DFT results

| compound | symmetry | case | theory | remark | binding energy (positive for attraction) [eV] |
|---|---|---|---|---|---|
| Cu | Fm-3m | Ti-O pair (Ti on Cu's site and interstitial O), 108-site supercell, 1.82 Å apart, sharing 4 host neighbours, O beside 5 Cu | RPBE on rescaled r2SCAN geometries | not checked against measurements | 1.313 |